r2SCAN run on tetragonal Ti5S4 (#87) finished: cell volume per atom = 16.5 Å3/atom